Calculated properties

LiBiCl4 (C2/m) by optB88-vdW (remark: doubtful: it includes the strain energy of another functional's geometry) → formation energy -1.46 eV atom⁻¹
C15 CaAl2 by GGA-PBE → isotropic Poisson ratio (VRH) 0.202, isotropic aggregate V_P 6.796 km/s, transverse acoustic velocity v_T in polycrystalline form 4.154 km/s, θ_D from elastic constants 490.9 K
MgO2 (Pa-3) by RPBE → mean atomic volume 10.1 Å^3/atom
BiSb3Se3Te3 (R3m), +0.8% biaxial strain in the (001) plane by r2SCAN+D4 → calculated energy band gap 0.15 eV
Al2PAs (R3m), -0.5% biaxial strain in the (0001) plane by PET-OMat-S (machine-learned potential) → mean atomic volume 22.0 Å^3/atom
ZnSnO2 (Imma) by GGA-PBE (remark: doubtful) → direction-averaged hole mass m_h (harmonic mean) 1.371 mₑ
WMoSeSTe2 (P3m1) by PET-OMat-S (machine-learned potential) (remark: doubtful: it includes the strain energy of another functional's geometry) → formation energy -0.40 eV atom⁻¹
YSc2GaN4 (I4/mmm) by MACE-MPA-0 (machine-learned potential) → formation energy -1.31 eV atom⁻¹
delafossite LuAgO2 by HSE06@PBE → calculated energy band gap 3.51 eV
BaTaTe3 (P63/mmc), at 4.5 GPa by PET-OMAD-S (machine-learned potential) → mean atomic volume 28.2 Å^3/atom
In2GeSiO7 (Cm), +1.2% biaxial strain in the (001) plane by SevenNet-0 (machine-learned potential) → E_strained − E_unstrained 1.859 meV/atom, mean biaxial stress (tension positive) 1.917 GPa
NbZr2TiO8 (P-4m2) by GGA-PBE (remark: doubtful) → mean density of states in a window of roughly ±0.4 eV centred on E_F 0.304 states/eV per atom, spin polarisation near the Fermi level 35.84 %, largest on-site spin moment 0.394 Bohr magnetons
Ti4Pt3NiGe4 (R3m) by GGA-PBEsol → mean atomic volume 16.6 Å^3/atom
WMo3Te8 (Imm2), -2.4% uniaxial strain along [010] by rev-vdW-DF2 → maximum distance from W to its first-shell neighbors 2.734 Å, mean lateral strain ε_lat 0.227 %
Al3P2As (P3m1), +1.5% uniaxial strain along [1-100], other dimensions held by GGA-PBE → calculated E_g^dir 1.633 eV
SiGe7 (Pmm2), -1% biaxial strain in the (100) plane by GFN1-xTB (tight binding) → E_strained − E_unstrained 1.969 meV/atom, mean biaxial stress (tension positive) -1.299 GPa
Zr2SiGe (Pmmm) by GGA-PBE (remark: doubtful) → mean atomic volume 18.8 Å^3/atom
SrAuAs (P63/mmc), -3% biaxial strain in the (10-10) plane by r²SCAN → mean atomic volume 23.8 Å^3/atom
W4Se5Te3 (P3m1), -3.6% biaxial strain in the (0001) plane, other dimensions held by PBE+D3(BJ) (remark: doubtful) → direction-averaged hole mass m_h (harmonic mean) 1.996 mₑ, E_strained − E_unstrained 40.21 meV/atom
HfSSe (P-3m1), P-3m1 order with 38% unlike pairs by MACE-MPA-0+D3(BJ) (machine-learned potential) → mean atomic volume 22.7 Å^3/atom
AlBN2 (P-6m2) by rev-vdW-DF2 → calculated energy band gap 2.97 eV
TiN (P63/mmc) by r²SCAN → mean density of states in a window of roughly ±0.2 eV centred on E_F 0.485 states/eV per atom
Pb2SeSO6 (Pm), +2% biaxial strain in the (010) plane by HSE06@PBE → calculated E_g^dir 4.122 eV
WTi2VO8 (C222) by GGA-PBE → mean density of states in a window of roughly ±0.4 eV centred on E_F 0.460 states/eV per atom, spin polarisation near the Fermi level 44.90 %, largest on-site spin moment 1.721 Bohr magnetons